P21/c Hf0.5Zr0.5O2 with 12.5% of the cations replaced by Al and 6.25% by Mo, cell and ions relaxed to zero stress, single Hf13Zr13Al4Mo2O64 SQS cell / HSE06 (remark: not checked against measurements) / shortest pseudocubic lattice parameter 5.083 Å / intermediate pseudocubic lattice parameter 5.094 Å / longest cell edge in the pseudocubic setting 5.328 Å
MgO, Ga atom occupying a Mg lattice site neighboring a B atom occupying a Mg lattice site, charge +1, spin 1/2, about Cs symmetry, nucleus: Mg with 6 O at 2.04 to 2.12 Å and 1 B at 2.53 Å, 2.53 Å from the atom with the most spin / DD-PBE0 on HSE06 geometries (remark: this charge is never the stable one) / e²qQ/h for ²⁵Mg -1.52 MHz / atomic spin population (Voronoi partitioning) 0.005 electrons
reaction Ru(cod)(CO)3* → Ru(cyclo[CCH2CH2CHCHCH2CH2CH])(CO)3* + H* on Ru(0001) precovered with 7.5 CO per nm², 1.59 nm² cell, cod: 1,5-cyclooctadiene / RPBE//rev-vdW-DF2 (remark: a ligand is bound by another atom than usual; the reactant is unbound in this method, so this means little) / intrinsic activation energy of the surface step, from the adsorbed reactant 0.95 eV
Al(acac)(CH3)/Rh(100), acac: acetylacetonate / rev-vdW-DF2 / C–O bond length in the adsorbate 1.38 Å
Al-site Ta at the coincidence interface of NiAl(110) on O-terminated α-quartz SiO2(0001), area per solute 1.74 nm², supercell with 15:8 surface cells, rotation angle 30°, in-plane strains in SiO2 of 2.9% and 0.8% / r²SCAN (remark: not checked against measurements; an idealized interface, with no sites tried inside the SiO2; the partner has distorted; the fracture surfaces are metastable; the conductor would break within itself first; the bare oxygen-rich face may have a lower form) / free-surface segregation energy from a substitutional site in bulk NiAl (negative if bound), solute on the NiAl fracture surface -0.25 eV
adjacent substitutional manganese (on the tungsten site) and oxygen (on the selenium site) in free-standing monolayer 2H-WSe2 / r²SCAN+rVV10 + SOC (remark: such values missed their lab check) / donor level (0/+) above Ev -0.14 eV / donor level (0/+) below Ec 1.55 eV / (+1/0) charge transition level relative to the vacuum level -5.23 eV / acceptor level (-/0) above Ev 0.95 eV / acceptor level (-/0) below Ec 0.47 eV / (0/-1) charge transition level relative to the vacuum level -4.14 eV
Si2CN4 (Aea2, #41), Au atom occupying a Si lattice site / DD-RSH-CAM (remark: spin-orbit coupling matters here, and is left out; less sure for a partly filled d or f shell; a charge may not be stable; the carriers may be the host's own) / transition level (3+/4+) above Ev 0.45 eV / transition level (3+/4+) below Ec 7.01 eV / triple donor level (2+/3+) above Ev 0.65 eV / triple donor level (2+/3+) below Ec 6.81 eV
a P vacancy near the interface of pseudomorphic In0.5Ga0.5P on GaAs(001), 0.7 Å into the In0.5Ga0.5P from interface 1, at a site bonded to 3 Ga + 1 In / TASK (remark: one site in one model; includes a wider rearrangement of the stack; not converged with the cell's size; the same calculation in HSE06 missed its lab check) / Hubbard U of the defect level, U_eff, with q = -2 as the middle charge state 0.03 eV